{"compound": "Si-I", "system": "point defect Mn_i, charge 0, spin 3/2, about C3v symmetry, nucleus: Si with 4 Si at 2.34 to 2.42 Å and 1 Mn at 2.43 Å, 2.43 Å from the atom with the most spin, mean of 3 alike", "method": "DD-PBE0 on HSE06 geometries", "net spin on the atom (in its Voronoi cell) [electrons]": 0.049}